crystal & case & theory & remark & number of free holes per dopant \\
\hline
crystalline germanium (Fd-3m) with 3.4×10²⁰ cm⁻³ of zinc impurities occupying 0.781% of the lattice sites & neutral dopants in a periodic supercell, undoped r2SCAN lattice parameters, without SOC, CBM taken at L & DFT (r2SCAN) & not checked against measurements & 2 \\